At the DFT-PBEsol level, HfMoVC2 in R3m shows a density of states within about 0.2 eV of the Fermi level of 0.313 states/eV per atom, a shear modulus (Hill average) of 140.9 GPa, a Young's modulus (Hill average) of 353.5 GPa, an elastic constant C11 of 448.3 GPa, an elastic constant C12 of 111.3 GPa and an elastic constant C13 of 146.6 GPa.
According to MS2, rock-salt yttrium antimonide in Fm-3m, no. 225 (lattice fixed to that of LaSb) has a density of states within about 0.2 eV of the Fermi level of 0.113 states/eV per atom.
At the PBEsol+D3(BJ) level, MgSr in Pm-3m shows a density of states within about 0.2 eV of the Fermi level of 0.863 states/eV per atom and a mean Fermi velocity of 4.783 10⁵ m/s.
According to BLYP, δ′-niobium nitride has a density of states within about 0.2 eV of the Fermi level of 0.216 states/eV per atom and a mean Fermi velocity of 4.113 10⁵ m/s.